1. Li6ZnCl8 (space group Fm-3m, no. 225), ion: Li, by: vacancy, directions: 1: a learned potential (on structures that it relaxed and DFT didn't) diffusion barrier of lithium vacancies along the easiest route, computed with a machine-learning force field (MLFF) 0.22 eV